DFT results

[DFT-PBEsol] rhombohedral GaBP₂ (R3m) (remark: without LO-TO splitting): top zone-centre optical mode = 722 1/cm
[optB88-vdW] orthorhombic AlWS₄ (Cmmm), +5.4% shear, axes [100] and [001] (remark: without LO-TO splitting): top zone-centre optical mode = 457 1/cm